DFT results

[In(C$_2$H$_7$NO)$_2$(H$_2$O)$_2$]3+ (solvent: water), distorted octahedral, singlet, ligand bound by 2 alcohol OH and 2 amine N, protonated at coordinated alcohol O ×2; ligand, in any protonation state: ethanolamine
functional: B3LYP-D4/C-PCM with no outer waters
shortest bond length from In to the ligand's amine N: 2.219 Å
longest bond length from In to the ligand's amine N: 2.227 Å
shortest bond length from In to the ligand's alcohol OH: 2.254 Å
longest bond length from In to the ligand's alcohol OH: 2.267 Å
shortest In–OH2 bond length: 2.222 angstrom
longest In–OH2 bond length: 2.228 angstrom